{"compound": "amorphous In-Ga-Zn oxide (In:Ga:Zn = 1:3:6)", "system": "Zn atom (bonded to 5 O; to 4 O without the defect; 3.43 Å from the defect) at an O vacancy with one H 4.0 Å away (charge -1; as H on metal; the missing O was bonded to 2 Ga and 2 Zn; the metals nearest to the vacant site are Ga at 1.3 Å, Zn at 1.8 Å, Zn at 2.0 Å, Zn at 3.1 Å and Ga at 3.6 Å)", "method": "LAK on r²SCAN geometries", "remark": "such values missed their lab check; a learned potential made the glass; metals trap two of the electrons, and in HSE06 such forms are almost never as stable as charge +1; includes a lasting rearrangement of the glass", "C_Q(⁶⁷Zn) [MHz]": 18.0}
{"compound": "amorphous indium gallium zinc oxide with an atomic ratio of In:Ga:Zn = 2:1:3", "system": "Zn atom (bonded to 4 O; 2.44 Å from the defect) at an O vacancy holding two H (charge +2; as one H on metal and a hydroxyl; the missing O was bonded to 4 In; nearest metals In at 2.2 Å, In at 2.2 Å, In at 2.5 Å, Zn at 3.0 Å and In at 3.1 Å)", "method": "LAK on r²SCAN geometries", "remark": "such values missed their lab check; a learned potential made the glass; includes a lasting rearrangement of the glass", "C_Q(⁶⁷Zn) [MHz]": -21.7}
{"compound": "amorphous In-Zn-O with In:Zn = 2:1", "system": "Zn atom (bonded to 4 O at 1.93 to 2.08 Å), defect-free, quenched sample 5", "method": "r²SCAN", "remark": "such values missed their lab check; a learned potential made the glass", "C_Q(⁶⁷Zn) [MHz]": 20.3, "quadrupolar asymmetry": 0.85}
{"compound": "amorphous Ga-Zn-O with Ga:Zn = 1:2", "system": "Zn atom (bonded to 4 O; 3.61 Å from the defect) at interstitial H (charge -1; as a hydroxyl; nearest metals Ga at 2.3 Å, Ga at 2.5 Å, Ga at 2.5 Å, Zn at 3.0 Å and Zn at 3.5 Å)", "method": "LAK on r²SCAN geometries", "remark": "such values missed their lab check; a learned potential made the glass; metals trap two of the electrons, and in HSE06 such forms are almost never as stable as charge +1", "C_Q(⁶⁷Zn) [MHz]": -13.9}
{"compound": "amorphous In-Ga-Zn oxide (In:Ga:Zn = 2:1:2)", "system": "Zn atom (bonded to 3 O; to 4 O without the defect; 1.68 Å from the defect) at an O vacancy with one H 3.5 Å away (charge -1; as H on metal; the missing O was bonded to 1 In, 1 Ga and 1 Zn; the metals nearest to the vacant site are Zn at 1.7 Å, In at 1.9 Å, In at 2.4 Å, Zn at 3.3 Å and In at 3.4 Å)", "method": "r²SCAN", "remark": "such values missed their lab check; a learned potential made the glass; it may ionize in a larger cell; metals trap two of the electrons, and in HSE06 such forms are almost never as stable as charge +1", "C_Q(⁶⁷Zn) [MHz]": -21.1, "quadrupolar asymmetry": 0.25}
{"compound": "amorphous In-Zn oxide (In:Zn = 1:5)", "system": "Zn atom (bonded to 4 O; 3.73 Å from the defect) at an O vacancy (charge +2; the missing O was bonded to 4 Zn; nearest metals Zn at 2.1 Å, Zn at 2.4 Å, Zn at 2.5 Å, Zn at 3.1 Å and Zn at 3.2 Å)", "method": "HSE06 on r²SCAN geometries", "remark": "such values missed their lab check; a learned potential made the glass; includes a lasting rearrangement of the glass", "C_Q(⁶⁷Zn) [MHz]": 18.2}
{"compound": "amorphous Ga-Zn oxide (Ga:Zn = 2:1)", "system": "Zn atom (bonded to 4 O; 3.74 Å from the defect) at an O vacancy (charge 0; the missing O was bonded to 2 Ga and 2 Zn; nearest metals Zn at 1.6 Å, Zn at 1.6 Å, Ga at 1.9 Å, Ga at 2.5 Å and Ga at 3.5 Å)", "method": "HSE06 on r²SCAN geometries", "remark": "such values missed their lab check; a learned potential made the glass", "C_Q(⁶⁷Zn) [MHz]": 13.7}
{"compound": "amorphous In-Zn-O with In:Zn = 1:2", "system": "Zn atom (bonded to 4 O at 1.94 to 2.05 Å) (the higher in coupling of 2 such), defect-free, quenched sample 5", "method": "r²SCAN", "remark": "such values missed their lab check; a learned potential made the glass", "C_Q(⁶⁷Zn) [MHz]": -11.9, "quadrupolar asymmetry": 0.65}
{"compound": "amorphous In-Zn-O with In:Zn = 1:3", "system": "Zn atom (bonded to 4 O; 2.45 Å from the defect) at interstitial H (charge +1; as a hydroxyl; nearest metals Zn at 2.4 Å, Zn at 2.5 Å, In at 2.6 Å, In at 2.7 Å and In at 2.7 Å)", "method": "LAK on r²SCAN geometries", "remark": "such values missed their lab check; a learned potential made the glass", "C_Q(⁶⁷Zn) [MHz]": 19.8}
{"compound": "amorphous Ga-Zn-O with Ga:Zn = 1:5", "system": "Zn atom (bonded to 3 O; to 4 O without the defect; 1.65 Å from the defect) at an O vacancy holding one H (charge -1; as H on metal; the missing O was bonded to 4 Zn; nearest metals Zn at 1.6 Å, Zn at 1.7 Å, Zn at 1.7 Å, Zn at 2.2 Å and Zn at 3.5 Å)", "method": "r²SCAN", "remark": "such values missed their lab check; a learned potential made the glass; metals trap two of the electrons, and in HSE06 such forms are almost never as stable as charge +1", "C_Q(⁶⁷Zn) [MHz]": -12.0, "quadrupolar asymmetry": 0.52}
{"compound": "amorphous In-Zn-O with In:Zn = 5:1", "system": "Zn atom (bonded to 4 O; 3.11 Å from the defect) at interstitial H (charge -1; as H on metal; nearest metals In at 1.9 Å, In at 2.0 Å, In at 2.9 Å, Zn at 3.1 Å and Zn at 3.4 Å)", "method": "r²SCAN", "remark": "such values missed their lab check; a learned potential made the glass; usually not the lowest form at this charge; the sign means little, as η is near 1", "C_Q(⁶⁷Zn) [MHz]": -21.6, "quadrupolar asymmetry": 0.94}
{"compound": "amorphous In-Zn-O with In:Zn = 1:1", "system": "Zn atom (bonded to 4 O and 1 H; to 4 O without the defect; 2.09 Å from the defect) at an O vacancy with one H 2.3 Å away (charge -1; as H on metal; the missing O was bonded to 1 In and 3 Zn; the metals nearest to the vacant site are In at 1.5 Å, Zn at 1.7 Å, Zn at 1.9 Å, Zn at 2.4 Å and Zn at 3.4 Å)", "method": "LAK on r²SCAN geometries", "remark": "such values missed their lab check; a learned potential made the glass; it may ionize in a larger cell; metals trap two of the electrons, and in HSE06 such forms are almost never as stable as charge +1", "C_Q(⁶⁷Zn) [MHz]": 17.6}
{"compound": "amorphous Ga-Zn-O with Ga:Zn = 1:1", "system": "Zn atom (bonded to 5 O; 3.78 Å from the defect) at an O vacancy holding two H (charge +2; as one H on metal and a hydroxyl; the missing O was bonded to 2 Ga and 1 Zn; nearest metals Ga at 1.8 Å, Zn at 2.2 Å, Ga at 2.9 Å, Zn at 3.1 Å and Ga at 3.2 Å)", "method": "LAK on r²SCAN geometries", "remark": "such values missed their lab check; a learned potential made the glass", "C_Q(⁶⁷Zn) [MHz]": 19.0}
{"compound": "amorphous In-Ga-Zn oxide (In:Ga:Zn = 5:1:6)", "system": "Zn atom (bonded to 4 O; 2.74 Å from the defect) at interstitial H (charge -1; as H on metal; nearest metals In at 1.9 Å, In at 2.1 Å, Zn at 2.7 Å, Zn at 2.9 Å and In at 3.1 Å)", "method": "r²SCAN", "remark": "such values missed their lab check; a learned potential made the glass; usually not the lowest form at this charge", "C_Q(⁶⁷Zn) [MHz]": 16.2, "quadrupolar asymmetry": 0.41}
{"compound": "amorphous indium gallium zinc oxide with an atomic ratio of In:Ga:Zn = 3:2:1", "system": "Zn atom (bonded to 4 O; 2.57 Å from the defect) at interstitial H (charge -1; as a hydroxyl; nearest metals Ga at 2.3 Å, Ga at 2.6 Å, Zn at 2.6 Å, Ga at 2.7 Å and In at 2.9 Å)", "method": "LAK on r²SCAN geometries", "remark": "such values missed their lab check; a learned potential made the glass; it may ionize in a larger cell; metals trap two of the electrons, and in HSE06 such forms are almost never as stable as charge +1", "C_Q(⁶⁷Zn) [MHz]": 22.3}
{"compound": "amorphous indium gallium zinc oxide with an atomic ratio of In:Ga:Zn = 5:1:3", "system": "Zn atom (bonded to 4 O; 3.39 Å from the defect) at an O vacancy holding one H (charge -1; as H on metal; the missing O was bonded to 1 In, 1 Ga and 1 Zn; nearest metals Zn at 1.5 Å, In at 2.1 Å, Ga at 2.5 Å, Zn at 3.3 Å and Zn at 3.4 Å)", "method": "HSE06 on r²SCAN geometries", "remark": "such values missed their lab check; a learned potential made the glass; it may ionize in a larger cell; metals trap two of the electrons, and in HSE06 such forms are almost never as stable as charge +1; the sign means little, as η is near 1", "C_Q(⁶⁷Zn) [MHz]": -21.4}